DFT results

[r2SCAN + spin-orbit coupling] CoNiZn4 (Cmmm): orbital moments (spins along [1 −0.12 0], Co) = 0.058 μB, orbital moments (spins along c, Co) = 0.049 μB